Simulation summary

fcc Al(110)/tetragonal Ag₄SiO₄(110), coincidence cell 3 by r²SCAN+rVV10 with HSE06 band edges (remark: this method failed a lab check: a barrier's change between two metals on one substrate) => n-type Schottky barrier height 0.242 eV, p-type Schottky barrier height 1.56 eV
Pnma TiSi(110) on I4/mcm Ba3SiO5(112) by r²SCAN+rVV10 with HSE06 band edges (remark: this method failed a lab check: a barrier's change between two metals on one substrate) => n-type Schottky barrier height 2.74 eV, p-type Schottky barrier height 2.20 eV